With LDA, we obtain for the (100) surface of tetragonal Ba3Sn2 (P4_32_12, No. 96) (d_slab = 6.5 Å) (remark: doubtful: it includes the strain energy of another functional's geometry) a surface energy of 0.6 J/m².
With GGA-PBEsol, we obtain for the (11-20) surface of rhombohedral AgO2Tl (R-3m, No. 166) (d_slab = 6.9 Å) a surface energy of 0.6 J/m².
With HSE06, we obtain for the (001) surface of tetragonal Co4Ge6Zr (I-42m, No. 121) (d_slab = 4.3 Å) (remark: doubtful: it includes the strain energy of another functional's geometry) a surface energy of 1.7 J/m².
With HSE06, we obtain for the (110) surface of tetragonal CaSc4Zn5 (P4/mmm, No. 123) (d_slab = 9.5 Å) (remark: doubtful: it includes the strain energy of another functional's geometry) a surface energy of 1.2 J/m².